First-principles data

optB88-vdW//rev-vdW-DF2 predicts that (CH3)2NNH2 adsorbed on Mo(110) precovered with 1.1 PhMe per nm² (1.75 nm² surface supercell) (remark: the same calculation in rev-vdW-DF2 missed its lab check on clean surfaces; the clean surface's cell may differ in width) has a ΔE_ads relative to the clean surface (positive = weaker adsorption) of 0.23 eV. RPBE//rev-vdW-DF2 predicts that Ti(CH3CH(CH3)O)4 adsorbed on Si-terminated C54-TiSi2(111) precovered with 17.6 Ti per nm² (1.82 nm² surface supercell) (remark: the same calculation in rev-vdW-DF2 missed its lab check on clean surfaces; an adsorbed state may be short-lived) has a ΔE_ads relative to the clean surface (positive = weaker adsorption) of -2.34 eV. rev-vdW-DF2 gives COOH on the Rh(211) surface at a hexafluoroacetylacetonate precoverage of 1.7 nm⁻² (1.78 nm² cell, hfac: hexafluoroacetylacetonate) (remark: this method missed its lab check on clean surfaces; the layer has a lower arrangement that the search missed; the search may have missed a lower arrangement of the layer; the clean surface's cell may differ in width) a ΔE_ads relative to the clean surface (positive = weaker adsorption) of -0.24 eV. RPBE//rev-vdW-DF2 predicts that Ru(EtCp) adsorbed on Ru(10-15) precovered with 11.8 O per nm² (1.35 nm² cell) (remark: the same calculation in rev-vdW-DF2 missed its lab check on clean surfaces; an adsorbate's ring lies on the surface, and has nearly left its metal; the search may have missed a lower arrangement of the layer; it binds differently on the clean surface) has a ΔE_ads relative to the clean surface (positive = weaker adsorption) of 1.15 eV. rev-vdW-DF2 predicts that SiH₃CH₃ adsorbed on silicon-terminated IrSi(011) (lattice axes b < a < c) with a precoverage of 8.9 Cl per nm² (1.57 nm² surface supercell) (remark: this method missed its lab check on clean surfaces; it may split as it lands) has a ΔE_ads relative to the clean surface (positive = weaker adsorption) of 0.12 eV. r²SCAN+rVV10//rev-vdW-DF2 predicts that SiH₃N(CH₃)₂ adsorbed on the Si-terminated Mo₃Si(110) surface pre-covered by 7.4 Br nm⁻² (1.35 nm² surface supercell) (remark: the same calculation in rev-vdW-DF2 missed its lab check on clean surfaces; it binds differently on the clean surface) has a ΔE_ads relative to the clean surface (positive = weaker adsorption) of 2.01 eV. r²SCAN+rVV10//rev-vdW-DF2 gives adsorbed IrCl₃ on Ir(111) with preadsorbed O at 9.7 atoms/nm² (1.03 nm² surface supercell) (remark: the same calculation in rev-vdW-DF2 missed its lab check on clean surfaces; the layer rearranges into a higher form than its reference, and a lower one may exist; it may split as it lands; the search may have missed a lower arrangement of the layer) a ΔE_ads relative to the clean surface (positive = weaker adsorption) of 1.89 eV. optB88-vdW//rev-vdW-DF2 predicts that Al(C₂H₅)₃ adsorbed on the N(CH₃)₂-precovered Al-terminated Al₃Ta(110) surface (2.9 N(CH₃)₂/nm²) (1.4 nm² surface supercell) (remark: the same calculation in rev-vdW-DF2 missed its lab check on clean surfaces; it may split as it lands; an adsorbed state may be short-lived; it binds differently on the clean surface) has a ΔE_ads relative to the clean surface (positive = weaker adsorption) of 0.54 eV. optB88-vdW//rev-vdW-DF2 predicts that SiH₂Cl adsorbed on the Br-precovered (6.5 nm⁻²), Si-terminated (112) surface of tetragonal MoSi₂ (1.24 nm² surface supercell) (remark: the same calculation in rev-vdW-DF2 missed its lab check on clean surfaces; the surface itself rearranges; the layer rearranges into a higher form than its reference, and a lower one may exist; an adsorbed state may be short-lived; the layer has a lower arrangement that the search missed) has a ΔE_ads relative to the clean surface (positive = weaker adsorption) of 0.80 eV. r²SCAN+rVV10//rev-vdW-DF2 gives Ru(EtCp)2 adsorbed on Al-terminated RuAl(100) precovered with 13.6 H per nm² (1.61 nm² surface supercell) (remark: the same calculation in rev-vdW-DF2 missed its lab check on clean surfaces; it binds differently on the clean surface) a ΔE_ads relative to the clean surface (positive = weaker adsorption) of -0.94 eV. RPBE//rev-vdW-DF2 predicts that SiH₃CH₃ on Cp-covered CoSi(100) (mixed Co/Si termination, initially 1.9 Cp ligands per nm²) (1.56 nm² surface supercell) (remark: the same calculation in rev-vdW-DF2 missed its lab check on clean surfaces; it may split as it lands; the clean surface's cell may differ in width) has a ΔE_ads relative to the clean surface (positive = weaker adsorption) of 0.06 eV. r²SCAN+rVV10//rev-vdW-DF2 gives Pt(CH3)3Cp adsorbed on Si-terminated PtSi(011) (axes b < a < c) precovered with 3.8 CH3 per nm² (1.58 nm² surface supercell) (remark: the same calculation in rev-vdW-DF2 missed its lab check on clean surfaces; it binds differently on the clean surface) a ΔE_ads relative to the clean surface (positive = weaker adsorption) of -0.87 eV. r²SCAN+rVV10//rev-vdW-DF2 gives SiH3CH3 adsorbed on Ni/Si-terminated NiSi(111) precovered with 0.6 iPr-dad per nm² (1.54 nm² cell, iPr-dad: 1,4-diisopropyl-1,4-diazabutadiene) (remark: the same calculation in rev-vdW-DF2 missed its lab check on clean surfaces; an adsorbed state may be short-lived; the clean surface's cell may differ in width) a ΔE_ads relative to the clean surface (positive = weaker adsorption) of 0.03 eV. RPBE//rev-vdW-DF2 gives Si₃H₈ adsorbed on the Si-terminated TaSi₂(10-12) surface pre-covered by 15.7 F nm⁻² (1.53 nm² surface supercell) (remark: the same calculation in rev-vdW-DF2 missed its lab check on clean surfaces; the surface itself rearranges; the layer rearranges into a lower form than its reference; an adsorbed state may be short-lived; it may split as it lands; the layer has a lower arrangement that the search missed; the search may have missed a lower arrangement of the layer; may include a further rebuilding of the surface; the clean surface was searched harder than the layer; it binds differently on the clean surface) a ΔE_ads relative to the clean surface (positive = weaker adsorption) of 0.61 eV. RPBE//rev-vdW-DF2 gives Al(CH3)2 adsorbed on Al/Sc-terminated Al3Sc(111) precovered with 2.5 (MeCp) per nm² (2.03 nm² surface supercell) (remark: the same calculation in rev-vdW-DF2 missed its lab check on clean surfaces; the surface itself rearranges; may include a further rebuilding of the surface; the clean surface's cell may differ in width) a ΔE_ads relative to the clean surface (positive = weaker adsorption) of 1.01 eV.